Calculated properties

With HSE06+BSE, we obtain for Ga5BN6 (space group P-62m) a refractive index at 589 nm with excitons of 2.442.
Calculations on Sr6HfO8 (space group Fm-3m) with HSE06+BSE yield a refractive index at 589 nm with excitons of 1.977.
With G0W0+BSE, we obtain for HfZr2SnO8 (space group P-42m) a refractive index at 589 nm with excitons of 2.328.
With G0W0+BSE, we obtain for Pb2GeBr6 (space group P-31m) a refractive index at 589 nm with excitons of 2.434.
Calculations on K2NiF4-type Ca2GeO4 (space group I4/mmm) with HSE06+BSE yield a refractive index at 589 nm with excitons of 2.002.
With G0W0+BSE, we obtain for rutile tin(IV) oxide (space group P4_2/mnm) a refractive index at 589 nm with excitons of 2.051. In experiments on it, the refractive index is 2 (at 589 nm).
Calculations on MgCdS2 (space group P-4m2) with HSE06+BSE yield a refractive index at 589 nm with excitons of 2.453.
With G0W0+BSE, we obtain for La3Al5SnO14 (space group P321) a refractive index at 589 nm with excitons of 1.862.
With HSE06+BSE, we obtain for rock-salt aluminium nitride a refractive index at 589 nm with excitons of 2.228. When AlN (phase not stated) is measured, the refractive index is 2.2 (single crystal, approximate, nearly constant over 400-600 nm).
Calculations on BaSr2Si3O9 (space group R3m) with HSE06+BSE yield a refractive index at 589 nm with excitons of 1.937.
Calculations on B3 magnesium monosulfide with HSE06+BSE yield a refractive index at 589 nm with excitons of 2.209. In the lab, MgS (Fm-3m) shows a refractive index of 2.271 (at 589 nm, 298 K).
With G0W0+BSE, we obtain for Bi2Ge2O7 (space group C2/m) a refractive index at 589 nm with excitons of 2.219.
Calculations on pyrochlore indium pyrosilicate with HSE06+BSE yield a refractive index at 589 nm with excitons of 1.982.
Calculations on Mg3ZnC4N8 (space group R-3m) with G0W0+BSE yield a refractive index at 589 nm with excitons of 1.871.
With HSE06+BSE, we obtain for AlSeCl (space group P3m1) a refractive index at 589 nm with excitons of 2.226.
Calculations on forsterite (dimagnesium silicate) with HSE06+BSE yield a refractive index at 589 nm with excitons of 1.717. Experiment gives Mg2SiO4 (Pnma) a refractive index of 1.66 (forsterite, at 589 nm).